Computed values

At the DFT-r2SCAN level, the 12 O atoms (those within 4 Å of the defect) at an O vacancy (charge +2; the missing O was bonded to 1 In, 1 Ga and 1 Zn; nearest metals Ga at 1.9 Å, Zn at 2.1 Å, In at 3.0 Å, In at 3.1 Å and In at 3.4 Å) in amorphous phase of In-Ga-Zn-O with 1:2:1 cation stoichiometry (remark: not checked against measurements; a learned potential made the glass; the structure isn't a minimum in HSE06; includes a lasting rearrangement of the glass; without the cell's charged background, about 0.2 eV higher per unit of positive charge) shows a mean initial-state O 1s binding-energy shift (relative to the same atoms without the defect) of 0.33 eV.
At the HSE06 on r²SCAN geometries level, a Zn atom (bonded to 4 O; 4.00 Å from the defect) at interstitial H (charge -1; as H on metal; nearest metals Zn at 1.6 Å, In at 1.9 Å, Ga at 3.4 Å, Zn at 3.5 Å and Zn at 3.5 Å) in amorphous In-Ga-Zn oxide (In:Ga:Zn = 2:1:2) (remark: such values missed their lab check; a learned potential made the glass; usually not the lowest form at this charge) shows a quadrupole coupling C_Q of ⁶⁷Zn of -18.0 MHz.
At the harmonic transition-state theory on optB88-vdW//rev-vdW-DF2 level, the step Ir(acac)3* → Ir(acac)2* + acac* on the (211) face of iridium precovered by 1.1 acetylacetonate adsorbates per nm² (1.82 nm² cell, acac: acetylacetonate) (remark: the same calculation in rev-vdW-DF2 missed its lab check on clean surfaces' barriers; any barrier to entering the layer is left out; DFT didn't follow the whole path; may be too fast, as any rise to the separated fragments isn't counted) shows a log10 of the reaction probability per collision from the gas (300 °C, if the layer doesn't block it) of 0.0.
According to DFT-r2SCAN, an O vacancy near the interface of HfO2/SiO2 on Si(110) (0.1 Å into the amorphous HfO2 from interface 2, the first interface of SiO2 with HfO2, at a site bonded to 2 Hf + 1 Si) (remark: one site in one model; a nearby site is lower; a lower state of another sort isn't counted; a lower structure may be missing; the same calculation in HSE06 missed its lab check) has a transition level above valence band of Si (+2/+1) of 0.02 eV.
At the ωB97M-V//ωB97X-D3(BJ) level, gaseous Co(NH2)(iPr-amd)⁺ (quintet, cation of: amido(N,N'-diisopropylacetamidinato)cobalt) (remark: the triplet is spin-contaminated, so the true gap may differ much; a ground state's spin is unsure) shows an electronic energy of the triplet relative to the quintet of 0.04 eV.
At the r²SCAN+rVV10 level, the reaction H2(g) + Cl* → H* + HCl(g) (exchange with a surface group; the molecule's H atom bonds to the surface group's Cl atom, and the rest of the molecule stays on the surface) at a surface In atom at the trench's edge on otherwise clean InAs(001)-β2(2×4) (a neighbouring As bears H, 2.96 nm² cell) (remark: not checked against measurements) shows an adsorption energy before reaction (negative if bound) of -0.07 eV, a reaction energy (from the separated reactants to the separated products) of 1.25 eV, a reaction energy (from the separated reactants to the adsorbed products, before desorption) of 0.94 eV and a desorption energy of the gaseous product of 0.32 eV.
According to DFT-HSE06, a nitrogen-on-oxygen substitution next to a lithium-on-magnesium substitution in magnesium monoxide (MgO) in Fm-3m (charge 0, spin 1, about C2v symmetry, nucleus: Mg with 5 O at 2.03 to 2.12 Å and 1 N at 2.19 Å, 2.19 Å from the atom with the most spin, mean of 4 alike) (remark: the sign means little, as η is near 1) has a quadrupole coupling eQVzz/h of ²⁵Mg of 1.90 MHz and a field-gradient asymmetry η of 0.95.
According to PBEsol on rescaled r²SCAN geometries (VASP), interstitial Na at the stacking fault (4,1) on (0001) in SiC in P63mc (4H polytype, Zhdanov numbers counted towards the Si face, charge +1) (remark: not checked against measurements; uncertain by about 0.005 eV from the potential step across the fault) has a segregation energy (on the lowest site near the fault's middle, negative if bound, from the side of the polar fault on which the guest's energy is lower) of 0.114 eV.